formula; symmetry; system; functional; remark; result
TaHfSe2S2; -; isolated sheet; PBEsol; doubtful; work function 4.93 eV
SnPt2S3Se3; P3m1; -; PBE0@PBE; -; calculated band gap 1.59 eV
Cr3Mn3Pt2; P-6m2; -; r²SCAN; doubtful: it includes the strain energy of another functional's geometry; formation energy 0.17 eV per atom
Hg2Sn2SeTe3; P4/mmm; -; MACE-MPA-0 (machine-learned potential); -; "shear modulus (Hill average) 15.39 GPa; Young's modulus (Hill average) 40.82 GPa; elastic constant C11 63.03 GPa; elastic constant C12 35.67 GPa; elastic constant C13 24.11 GPa; elastic constant C33 59.61 GPa"